Calculated properties

DFT (LDA) run on Sr2NiO2Br2 in I4/mmm, tetragonal, spins ferromagnetic finished: density of electronic states g(E) within roughly 0.4 eV on either side of the Fermi level = 0.538 states/eV per atom, spin polarisation near the Fermi level = -50.21 %, largest single-site spin moment (m_max) = 0.567 Bohr magnetons
PET-OMat-S (machine-learned potential) run on TaNbCr2Co2 in Imm2 finished: K0 = 210 GPa
PET-OMat-S (machine-learned potential) run on ordered In0.4Al0.6As0.6Sb0.4 in Imm2, orthorhombic, +1% biaxial strain in the (001) plane finished: average volume per atom = 28.6 Å³ per atom
DFT (LDA) run on MoPdTe4 in P21/c, monoclinic finished: density of electronic states g(E) within roughly 0.4 eV on either side of the Fermi level = 0.652 states/eV per atom
PET-OMat-S (machine-learned potential) run on WCoNi2 in I4/mmm, tetragonal finished: ΔEf = -0.07 eV atom⁻¹
r2SCAN+D3(BJ) run on C3H12AlN in R3m finished: effective mass of electrons = 1.65 m_e
MACE-MPA-0 (machine-learned potential) run on HoAs2O4I in P4/mmm, tetragonal (remark: without LO-TO splitting) finished: highest phonon wavenumber at q = 0 (without LO–TO splitting) = 467 cm⁻¹
DFT-HSE06 run on V2W7 in P-3m1, trigonal finished: density of electronic states g(E) within roughly 0.2 eV on either side of the Fermi level = 0.298 states/eV per atom